DFT results

crystal & symmetry & functional & remark & formation energy [eV/atom] \\
\hline
Cu$_{2}$SnS$_{2}$Se & Cmc2$_{1}$ & PET-OMAD-S (machine-learned potential) & - & -0.33 \\
SnPtS2Se2 & C2/m & PET-OMat-S+D3(BJ) (machine-learned potential) & doubtful: it relaxed to a cell whose proportions differ from the given one's by over 8% & -0.45 \\